DFT results

We ran LDA on the (11-20) surface of In3Al2As5 (space group R3m) (6.3 Å film) and found that its ionization energy is 5.2 eV. When the (001) surface of ullmannite-type PdSbS (space group P213) (6.3 Å film) is calculated with GGA-PBE, the surface energy per unit area is 0.4 J/m2.